Calculations on the (001) facet of Nb$_2$VC$_2$ in C2/m (22.1 Å film) with HSE06 yield a computed energy band gap of 0.00 eV. With LDA, we obtain for VW$_4$Sn in Amm2 a density of states N(E) averaged over approximately E$_F$ ± 0.4 eV of 0.713 states/eV per atom.